First-principles data

Formula & Symmetry & Theory & Density [g/cm³] & Energy above competing phases [meV/atom] \\
\hline
rhombohedral NbV$_{3}$O$_{6}$ & R3, rhombohedral & r²SCAN+U & 5.29 & -6 \\